DFT results

crystal, space group, theory, CBM effective mass [m_0]
monoclinic Na₃AsSO₃·7H₂O, P2₁, r2SCAN meta-GGA, 0.55